First-principles data

DFT-r2SCAN gives N on Si's site in diamond cubic Si [Fd-3m] (charge +1, Td symmetry) a ⟨d(N–Si)⟩ (defect N, 4 neighbors, 64-site cell, 1 k-point) of 2.044 Å and a total magnetic moment (spin contribution) of 0 Bohr magnetons. HSE06 at r²SCAN's lattice predicts that carbon-site nitrogen (N(C)) in 4H-SiC (polytype 4H, total charge Q = +1, local symmetry C_3v) has a mean separation of the defect's nitrogen atom from 4 neighbouring silicon atoms of 1.908 Å.